| crystal | case | functional | remark | ionization energy averaged over both surfaces [eV] | electron affinity referenced to the mean vacuum level of the two surfaces [eV] | calculated band gap (counting any surface states) [eV] |
|---|---|---|---|---|---|---|
| unsupported 6-cation-layer Hf0.5Zr0.5O2 (010) slab cleaved from the monoclinic P21/c phase | Hf and Zr planes interleaved one by one, 1×2 periodic cell, both faces bare | one-shot HSE06 on r2SCAN+rVV10 orbitals and geometries | not checked against measurements; the k-mesh can miss a band edge | 9.00 | 3.67 | 5.3 |
| unsupported 4-cation-layer (010) slab cleaved from ferroelectric o-ZrO2 (Pca21) | polar axis [001], H2O-covered surfaces (2 H2O/27 Å² each) | one-shot HSE06 on r2SCAN+rVV10 orbitals and geometries | not checked against measurements; it may have no barrier to the lower form; sensitive to the arrangement of H; only metastable; the k-mesh can miss a band edge | 8.14 | 2.26 | 5.9 |